First-principles data

Within r²SCAN+rVV10, CsPmCdSe3 (Cmcm) is found to have a nearest-neighbour Cd–Se distance of 2.60 angstrom, a nearest-neighbour Pm–Se distance of 2.97 angstrom and a nearest-neighbour Cs–Se distance of 3.60 angstrom.
MgRh2CuB (P4/mmm) was studied in r2SCAN, where its ratio of absorption cross-section to particle volume for a small sphere suspended in water at wavelengths of 400 to 700 nm equals 16 μm²/μm³ and its ratio of absorption cross-section to particle volume for a small sphere suspended in water at wavelengths of 700 to 1350 nm equals 4.8 μm²/μm³.
Within r2SCAN, LaRu2Ge2B (P4/mmm) is found to have an average Bader volume per La atom of 20.7 Å³, an average Bader volume per Ru atom of 16.5 Å³, an average Bader volume per Ge atom of 17.9 Å³ and an average Bader volume per B atom of 8.8 Å³.
Within r2SCAN, Na5Al(PO4)2F2 (P-3) is found to have a C11 of 145 GPa, a C12 of 47.0 GPa, a C13 of 43.3 GPa, a C33 of 123 GPa, a C44 of 42.9 GPa and a C14 of 1.3 GPa.